Computed values

According to PBEsol, WCo in Pmma (remark: without LO-TO splitting) has a top optical phonon of 269 cm-1. According to PBEsol, CaAlSbO in P6<sub>3</sub>mc has an elastic constant C13 of 29.71 GPa, an elastic constant C33 of 88.67 GPa, an elastic constant C44 of 30.29 GPa, a Poisson's ratio (Hill average) of 0.256, a longitudinal speed of sound in a polycrystal of 5.015 km/s and a transverse speed of sound in a polycrystal of 2.872 km/s.